Relaxed structures from a DFT study of Nb on Si's site at the 90° Shockley partial in Si (Fd-3m)

They can include metastable forms and reference structures, such as a clean host or a free molecule. Learned potentials proposed many of the starting structures, and made any amorphous part.

The defect in the dipole's cell (NbSi575, charge -1), relaxed in r2SCAN:
576
Lattice="18.8433 -18.9121 -0.0004 21.0148 18.9121 -0.0003 0 0 15.3992" pbc="T T T"
Si 16.44 -13.005 0.03
Si 23.082 -12.988 0.042
Si 18.658 -12.211 0.03
Si 25.254 -12.151 0.039
Si 11.927 -9.863 0.022
Si 7.478 -6.657 0.045
Si 9.709 -5.79 0.042
Si 30.717 3.344 0.025
Si 30.71 5.769 0.026
Si 32.938 6.646 0.031
Si 26.254 9.063 0.005
Si 28.497 9.856 0.026
Si 15.184 12.15 0.03
Si 21.759 12.211 0.027
Si 17.347 13.004 0.025
Si 23.973 13.001 0.039
Si 21.003 -16.15 0.085
Si 16.524 -15.368 0.061
Si 9.698 -3.372 0.065
Si 31.785 -2.859 0.099
Si 5.071 -2.746 0.097
Si 37.866 -0.399 0.114
Si 35.558 0.361 0.107
Si 35.321 2.731 0.054
Si 8.643 2.903 0.128
Si 4.336 3.571 0.094
Si 17.24 15.358 0.062
Si 23.875 15.36 0.074
Si 19.415 16.164 0.069
Si 4.74 -0.39 0.244
Si 2.484 0.405 0.162
Si 31.268 -0.574 0.367
Si 9.087 0.623 0.529
Si 11.355 0.631 1.426
Si 29.081 -0.614 1.544
Si 15.74 -0.397 1.706
Si 26.437 -3.582 1.843
Si 13.152 -3.476 1.826
Si 19.907 -3.543 1.845
Si 28.649 -2.896 1.824
Si 15.453 -2.743 1.829
Si 22.143 -2.735 1.847
Si 22.379 -0.382 1.816
Si 18.002 0.39 1.78
Si 24.621 0.419 1.806
Si 18.283 2.738 1.828
Si 11.771 2.914 1.788
Si 20.517 3.549 1.849
Si 13.986 3.599 1.809
Si 14.05 5.938 1.848
Si 15.294 -9.845 1.922
Si 21.947 -9.844 1.921
Si 28.522 -9.789 1.875
Si 17.526 -9.058 1.916
Si 10.816 -9.031 1.95
Si 24.143 -9.034 1.916
Si 30.742 -6.775 1.872
Si 17.563 -6.694 1.88
Si 24.169 -6.69 1.883
Si 32.926 -5.98 1.945
Si 13.088 -5.858 1.878
Si 19.797 -5.902 1.878
Si 26.373 -5.919 1.865
Si 24.955 2.763 1.86
Si 27.251 3.515 1.884
Si 20.63 5.908 1.877
Si 27.328 5.885 1.908
Si 29.598 6.621 1.946
Si 16.261 6.692 1.869
Si 22.862 6.703 1.891
Si 9.684 6.806 1.866
Si 16.29 9.032 1.902
Si 29.612 9.027 1.95
Si 22.9 9.066 1.919
Si 11.906 9.82 1.872
Si 18.482 9.851 1.91
Si 25.131 9.853 1.933
Si 18.45 12.205 1.941
Si 17.681 -16.146 1.989
Si 19.88 -15.352 1.999
Si 13.086 -13.027 1.96
Si 19.781 -12.996 1.961
Si 15.313 -12.216 1.952
Si 21.979 -12.198 1.96
Si 10.83 -6.625 1.955
Si 6.322 -5.886 1.975
Si 32.867 -3.648 1.999
Si 6.247 -3.512 2.011
Si 34.995 -2.757 1.999
Si 8.468 -2.647 2.025
Si 38.994 0.404 2.023
Si 31.946 2.654 1.989
Si 5.434 2.772 2.03
Si 34.171 3.512 1.98
Si 7.563 3.666 2.04
Si 7.506 5.999 1.971
Si 25.109 12.223 1.961
Si 20.645 13.004 1.954
Si 20.541 15.361 1.985
Si 22.736 16.155 2.001
Si 1.395 -0.398 2.062
Si 34.603 -0.411 2.122
Si 32.311 0.306 2.244
Si 5.802 0.425 2.197
Si 8.083 -0.309 2.387
Si 12.369 -0.303 3.424
Si 28.081 0.303 3.549
Si 14.661 0.406 3.603
Si 12.026 -2.647 3.742
Si 19.076 -0.401 3.719
Si 25.772 -0.387 3.668
Si 21.327 0.41 3.746
Si 14.991 2.751 3.728
Si 10.768 3.764 3.739
Si 18.642 -9.84 3.846
Si 25.228 -9.818 3.846
Si 14.172 -9.051 3.844
Si 20.857 -9.045 3.842
Si 27.424 -9.039 3.804
Si 14.203 -6.67 3.808
Si 20.893 -6.687 3.808
Si 27.432 -6.718 3.794
Si 29.651 -6.04 3.791
Si 16.458 -5.904 3.801
Si 23.108 -5.88 3.805
Si 29.663 -3.736 3.766
Si 16.559 -3.541 3.761
Si 23.216 -3.523 3.776
Si 18.823 -2.753 3.769
Si 25.438 -2.73 3.764
Si 28.401 2.66 3.775
Si 21.602 2.761 3.775
Si 17.217 3.531 3.754
Si 23.861 3.555 3.789
Si 17.326 5.885 3.788
Si 23.968 5.917 3.815
Si 10.777 6.07 3.78
Si 12.996 6.747 3.779
Si 19.538 6.697 3.803
Si 26.221 6.69 3.833
Si 13.003 9.069 3.799
Si 19.575 9.056 3.833
Si 15.207 9.825 3.824
Si 21.789 9.853 3.846
Si 20.997 -16.15 3.934
Si 16.555 -15.349 3.914
Si 16.457 -12.989 3.883
Si 23.079 -12.989 3.892
Si 18.671 -12.201 3.882
Si 25.252 -12.152 3.89
Si 11.933 -9.854 3.874
Si 7.478 -6.658 3.895
Si 9.709 -5.79 3.892
Si 9.697 -3.372 3.915
Si 31.8 -2.889 3.939
Si 5.068 -2.744 3.946
Si 35.361 2.76 3.915
Si 30.735 3.383 3.892
Si 4.332 3.57 3.943
Si 30.719 5.795 3.882
Si 32.952 6.659 3.885
Si 26.254 9.067 3.858
Si 28.498 9.854 3.878
Si 15.184 12.156 3.855
Si 21.759 12.214 3.876
Si 17.355 12.996 3.869
Si 23.972 13.004 3.889
Si 17.265 15.347 3.904
Si 23.872 15.364 3.925
Si 19.436 16.162 3.916
Si 37.977 -0.39 3.969
Si 2.463 0.402 4.007
Si 35.74 0.41 3.987
Si 8.642 2.903 3.979
Si 4.726 -0.389 4.091
Si 31.351 -0.604 4.257
Si 9.084 0.624 4.38
Si 11.353 0.631 5.277
Si 29.145 -0.581 5.412
Si 15.737 -0.397 5.554
Si 17.997 0.392 5.629
Si 24.718 0.405 5.629
Si 11.77 2.913 5.638
Si 28.524 -9.785 5.727
Si 30.748 -6.77 5.726
Si 17.569 -6.69 5.732
Si 24.181 -6.678 5.734
Si 13.088 -5.857 5.729
Si 19.805 -5.897 5.731
Si 26.386 -5.899 5.717
Si 26.467 -3.557 5.695
Si 13.15 -3.476 5.676
Si 19.918 -3.538 5.699
Si 28.687 -2.866 5.676
Si 15.451 -2.743 5.677
Si 22.159 -2.73 5.702
Si 22.442 -0.382 5.654
Si 18.281 2.741 5.679
Si 24.98 2.754 5.701
Si 27.279 3.484 5.707
Si 13.984 3.601 5.66
Si 20.516 3.551 5.699
Si 14.049 5.941 5.7
Si 20.629 5.91 5.727
Si 27.341 5.864 5.745
Si 16.261 6.692 5.714
Si 22.861 6.704 5.741
Si 9.684 6.809 5.717
Si 16.29 9.031 5.742
Si 11.907 9.824 5.725
Si 13.099 -13.017 5.814
Si 19.786 -12.991 5.814
Si 15.323 -12.209 5.805
Si 21.983 -12.193 5.812
Si 15.3 -9.838 5.774
Si 21.954 -9.837 5.773
Si 17.532 -9.053 5.768
Si 10.817 -9.031 5.802
Si 24.15 -9.024 5.767
Si 10.83 -6.625 5.806
Si 32.941 -5.999 5.782
Si 6.32 -5.884 5.824
Si 32.903 -3.676 5.831
Si 35.022 -2.764 5.83
Si 31.977 2.659 5.832
Si 34.19 3.525 5.837
Si 7.505 6 5.822
Si 29.602 6.621 5.804
Si 29.613 9.028 5.804
Si 22.899 9.067 5.77
Si 18.483 9.85 5.76
Si 25.129 9.855 5.784
Si 18.452 12.204 5.791
Si 25.107 12.225 5.813
Si 20.647 13.004 5.805
Si 20.542 15.36 5.841
Si 17.689 -16.142 5.851
Si 19.886 -15.348 5.855
Si 6.245 -3.51 5.861
Si 8.466 -2.646 5.875
Si 1.409 -0.396 5.935
Si 34.722 -0.405 5.925
Si 39.017 0.41 5.913
Si 5.431 2.773 5.88
Si 7.56 3.667 5.89
Si 22.737 16.156 5.857
Si 32.49 0.333 6.008
Si 5.793 0.424 6.045
Si 8.076 -0.308 6.235
Si 12.368 -0.304 7.273
Si 28.122 0.329 7.436
Si 14.661 0.406 7.451
Si 27.445 -6.702 7.644
Si 29.659 -6.01 7.641
Si 29.711 -3.699 7.613
Si 16.557 -3.54 7.609
Si 23.239 -3.515 7.632
Si 18.82 -2.752 7.615
Si 25.468 -2.714 7.622
Si 12.025 -2.647 7.592
Si 19.087 -0.401 7.555
Si 25.803 -0.372 7.554
Si 21.344 0.408 7.572
Si 14.992 2.75 7.576
Si 28.405 2.676 7.63
Si 21.609 2.76 7.617
Si 17.215 3.536 7.605
Si 23.871 3.547 7.628
Si 10.768 3.764 7.588
Si 17.324 5.892 7.639
Si 10.777 6.07 7.629
Si 12.994 6.752 7.632
Si 16.455 -12.994 7.737
Si 23.084 -12.984 7.744
Si 18.67 -12.202 7.735
Si 25.256 -12.146 7.741
Si 11.932 -9.859 7.725
Si 18.644 -9.841 7.698
Si 25.235 -9.809 7.696
Si 14.17 -9.054 7.695
Si 20.861 -9.042 7.694
Si 27.43 -9.026 7.655
Si 7.476 -6.655 7.744
Si 14.201 -6.672 7.658
Si 20.902 -6.683 7.661
Si 16.456 -5.904 7.65
Si 23.119 -5.871 7.658
Si 9.707 -5.789 7.742
Si 31.859 -2.881 7.746
Si 30.726 5.772 7.733
Si 23.97 5.911 7.659
Si 19.538 6.698 7.654
Si 26.225 6.677 7.673
Si 32.951 6.653 7.737
Si 13.002 9.075 7.653
Si 19.574 9.056 7.684
Si 26.256 9.058 7.702
Si 15.213 9.811 7.67
Si 21.787 9.854 7.697
Si 28.495 9.858 7.725
Si 15.198 12.134 7.691
Si 21.757 12.214 7.729
Si 17.358 12.997 7.719
Si 23.971 13.004 7.742
Si 21.002 -16.148 7.79
Si 16.547 -15.355 7.771
Si 9.696 -3.371 7.764
Si 5.068 -2.745 7.799
Si 37.951 -0.392 7.846
Si 35.353 2.745 7.777
Si 8.641 2.903 7.828
Si 30.746 3.348 7.752
Si 4.335 3.573 7.796
Si 17.259 15.349 7.758
Si 23.871 15.363 7.78
Si 19.431 16.163 7.773
Si 31.509 -0.571 7.921
Si 4.732 -0.389 7.95
Si 2.473 0.406 7.874
Si 35.696 0.388 7.888
Si 9.082 0.624 8.229
Si 11.352 0.63 9.126
Si 29.398 -0.493 9.202
Si 15.742 -0.397 9.399
Si 13.15 -3.476 9.525
Si 19.91 -3.541 9.544
Si 28.75 -2.777 9.517
Si 15.451 -2.743 9.526
Si 22.147 -2.729 9.543
Si 22.412 -0.378 9.5
Si 18.004 0.392 9.47
Si 24.676 0.406 9.476
Si 18.284 2.741 9.525
Si 11.77 2.912 9.486
Si 20.519 3.549 9.543
Si 13.985 3.598 9.508
Si 14.051 5.937 9.548
Si 15.291 -9.852 9.624
Si 21.962 -9.829 9.623
Si 28.525 -9.783 9.575
Si 17.524 -9.061 9.617
Si 10.815 -9.032 9.65
Si 24.161 -9.009 9.617
Si 30.753 -6.754 9.57
Si 17.563 -6.696 9.58
Si 24.203 -6.658 9.586
Si 32.958 -6.032 9.617
Si 13.087 -5.858 9.578
Si 19.798 -5.901 9.578
Si 26.416 -5.863 9.568
Si 32.909 -3.726 9.641
Si 26.519 -3.511 9.557
Si 24.97 2.752 9.552
Si 27.269 3.482 9.56
Si 20.63 5.908 9.574
Si 27.334 5.863 9.595
Si 29.595 6.623 9.64
Si 16.26 6.698 9.569
Si 22.863 6.702 9.587
Si 9.686 6.811 9.567
Si 16.287 9.04 9.601
Si 29.609 9.028 9.647
Si 22.899 9.065 9.618
Si 11.903 9.834 9.581
Si 25.131 9.85 9.63
Si 18.482 9.851 9.612
Si 18.447 12.205 9.645
Si 17.686 -16.146 9.706
Si 19.884 -15.348 9.708
Si 13.079 -13.052 9.665
Si 19.787 -12.99 9.666
Si 15.305 -12.227 9.656
Si 21.986 -12.187 9.663
Si 10.829 -6.625 9.655
Si 6.321 -5.885 9.675
Si 6.246 -3.512 9.712
Si 35.011 -2.761 9.689
Si 8.467 -2.647 9.725
Si 31.943 2.555 9.701
Si 5.435 2.774 9.732
Si 34.149 3.478 9.691
Si 7.563 3.669 9.741
Si 7.508 6.002 9.671
Si 25.108 12.221 9.661
Si 20.643 13.005 9.658
Si 20.536 15.36 9.697
Si 22.732 16.156 9.711
Si 1.4 -0.396 9.793
Si 34.589 -0.42 9.811
Si 39.002 0.405 9.779
Si 5.8 0.426 9.9
Si 32.274 0.171 9.985
Si 8.081 -0.309 10.088
Si 12.372 -0.304 11.121
Si 27.966 0.316 11.291
Si 14.665 0.405 11.299
Si 12.027 -2.647 11.441
Si 19.074 -0.402 11.405
Si 25.722 -0.392 11.403
Si 21.324 0.41 11.422
Si 14.994 2.749 11.425
Si 10.77 3.763 11.438
Si 18.637 -9.848 11.546
Si 25.247 -9.793 11.545
Si 14.165 -9.059 11.543
Si 20.853 -9.048 11.541
Si 27.449 -9.005 11.503
Si 14.199 -6.675 11.507
Si 20.892 -6.69 11.506
Si 27.473 -6.67 11.494
Si 29.704 -5.971 11.504
Si 16.453 -5.907 11.499
Si 23.107 -5.879 11.502
Si 29.717 -3.634 11.479
Si 16.554 -3.543 11.458
Si 23.213 -3.525 11.471
Si 18.817 -2.754 11.463
Si 25.435 -2.73 11.463
Nb 30.425 -0.974 11.521
Si 28.372 2.655 11.487
Si 21.603 2.76 11.468
Si 17.218 3.535 11.453
Si 23.863 3.551 11.477
Si 17.325 5.89 11.489
Si 23.968 5.913 11.509
Si 10.779 6.069 11.478
Si 12.998 6.745 11.477
Si 19.539 6.697 11.502
Si 26.223 6.68 11.522
Si 13.006 9.067 11.497
Si 19.574 9.056 11.534
Si 15.207 9.827 11.532
Si 21.788 9.852 11.546
Si 21.005 -16.146 11.64
Si 16.529 -15.368 11.621
Si 16.443 -13.006 11.585
Si 23.089 -12.978 11.593
Si 18.66 -12.209 11.583
Si 25.263 -12.135 11.589
Si 11.927 -9.864 11.572
Si 7.478 -6.658 11.594
Si 9.708 -5.79 11.591
Si 9.697 -3.372 11.614
Si 31.999 -2.901 11.605
Si 5.068 -2.745 11.649
Si 35.332 2.721 11.625
Si 30.711 3.368 11.574
Si 4.339 3.578 11.645
Si 30.703 5.781 11.57
Si 32.935 6.645 11.581
Si 26.255 9.059 11.552
Si 28.497 9.853 11.575
Si 15.182 12.158 11.569
Si 21.756 12.212 11.579
Si 17.351 12.998 11.575
Si 23.971 13.001 11.59
Si 17.242 15.347 11.615
Si 23.871 15.361 11.629
Si 19.417 16.161 11.627
Si 37.912 -0.398 11.704
Si 2.474 0.406 11.724
Si 35.631 0.358 11.741
Si 8.644 2.902 11.678
Si 4.733 -0.389 11.799
Si 9.089 0.623 12.078
Si 11.358 0.631 12.975
Si 15.739 -0.397 13.251
Si 28.815 -0.425 13.349
Si 18 0.392 13.323
Si 24.632 0.416 13.321
Si 11.773 2.913 13.336
Si 28.524 -9.787 13.424
Si 30.754 -6.775 13.434
Si 17.558 -6.701 13.429
Si 24.182 -6.676 13.43
Si 13.086 -5.858 13.427
Si 19.793 -5.905 13.426
Si 26.392 -5.895 13.415
Si 26.471 -3.553 13.384
Si 13.151 -3.476 13.375
Si 19.904 -3.546 13.393
Si 28.679 -2.788 13.406
Si 15.451 -2.744 13.376
Si 22.139 -2.734 13.393
Si 22.385 -0.382 13.351
Si 18.282 2.74 13.376
Si 24.959 2.759 13.402
Si 20.517 3.549 13.395
Si 27.258 3.495 13.409
Si 13.988 3.598 13.358
Si 14.052 5.937 13.398
Si 20.63 5.908 13.425
Si 27.33 5.871 13.449
Si 16.261 6.697 13.418
Si 22.863 6.702 13.437
Si 9.685 6.808 13.414
Si 11.905 9.818 13.418
Si 17.682 -16.149 13.549
Si 13.059 -13.067 13.508
Si 19.783 -12.994 13.512
Si 15.29 -12.239 13.501
Si 21.982 -12.193 13.511
Si 15.283 -9.861 13.472
Si 21.953 -9.838 13.47
Si 17.517 -9.067 13.465
Si 10.814 -9.033 13.499
Si 24.151 -9.022 13.465
Si 10.829 -6.626 13.504
Si 32.939 -6.007 13.512
Si 6.322 -5.886 13.524
Si 34.987 -2.748 13.541
Si 31.92 0.114 13.492
Si 31.877 2.544 13.5
Si 34.11 3.457 13.526
Si 7.508 6.001 13.519
Si 29.594 6.619 13.494
Si 16.287 9.039 13.453
Si 29.61 9.026 13.5
Si 22.9 9.065 13.468
Si 18.482 9.851 13.463
Si 25.131 9.851 13.48
Si 18.445 12.206 13.497
Si 25.109 12.221 13.51
Si 20.642 13.003 13.508
Si 20.534 15.359 13.543
Si 19.881 -15.351 13.554
Si 32.879 -3.688 13.587
Si 6.248 -3.513 13.56
Si 8.469 -2.647 13.574
Si 1.397 -0.399 13.638
Si 34.389 -0.44 13.604
Si 38.994 0.401 13.617
Si 5.437 2.774 13.58
Si 7.564 3.668 13.589
Si 22.73 16.154 13.558
Si 5.806 0.425 13.746
Si 8.085 -0.309 13.935
Si 12.372 -0.304 14.973
Si 14.665 0.405 15.152
Si 27.432 -6.719 15.342
Si 29.648 -6.036 15.338
Si 16.454 -5.907 15.349
Si 29.663 -3.729 15.318
Si 16.554 -3.543 15.308
Si 23.208 -3.531 15.32
Si 18.817 -2.755 15.314
Si 25.429 -2.738 15.31
Si 12.028 -2.647 15.292
Si 19.071 -0.402 15.26
Si 25.638 -0.384 15.262
Si 21.319 0.41 15.281
Si 27.868 0.39 15.27
Si 14.993 2.749 15.276
Si 21.601 2.761 15.32
Si 17.218 3.533 15.304
Si 23.861 3.554 15.331
Si 10.77 3.763 15.287
Si 17.326 5.888 15.339
Si 10.778 6.07 15.328
Si 12.996 6.747 15.326
Si 13.003 9.068 15.347
Si 18.635 -9.85 15.394
Si 25.229 -9.817 15.394
Si 14.165 -9.058 15.392
Si 20.851 -9.052 15.39
Si 27.425 -9.039 15.352
Si 14.199 -6.675 15.356
Si 20.888 -6.693 15.355
Si 23.102 -5.886 15.352
Si 28.357 2.707 15.356
Si 23.967 5.916 15.362
Si 19.539 6.696 15.353
Si 26.221 6.685 15.376
Si 19.575 9.054 15.383
Si 15.207 9.821 15.385
Si 21.789 9.851 15.396
